formula, symmetry, system, functional, shear modulus [GPa], Young modulus [GPa]
Nb2CrB6, P6/mmm, NM calculation, r2SCAN, 196, 483